Computed values

tetragonal (P42/nmc) ZrO2 with Ti on 18.8% of the cation sites, stress-free, one quasi-random Zr26Ti6O64 cell | r²SCAN+rVV10 (remark: not checked against measurements; the tetragonal cell is distorted, and is tetragonal only on average) | shortest edge of the pseudocubic cell 5.041 Å | middle edge of the pseudocubic cell 5.043 Å | longest edge of the pseudocubic cell 5.238 Å
tetragonal polymorph of ZrO2 (P42/nmc) with 3.12% of its cation sites taken by Ge and 3.12% by Ti, σ = 0, single SQS configuration, Zr30GeTiO64 | DFT (LDA) (remark: not checked against measurements) | shortest edge of the pseudocubic cell 5.020 Å | middle edge of the pseudocubic cell 5.033 Å | longest edge of the pseudocubic cell 5.097 Å